Simulation summary

Crystal  Space group  Method  Remark  Mixing enthalpy with respect to Pmmm Pb2TeSe and Pmmm Pb2TeS [meV/atom]
Pb6Te3SeS2  Pmmm  hybrid DFT (HSE06)  doubtful: the cell and its end members may not have kept one structure  7.374
Pb6Te3Se2S  Pmm2  r2SCAN+rVV10  doubtful: the cell and its end members may not have kept one structure  3.21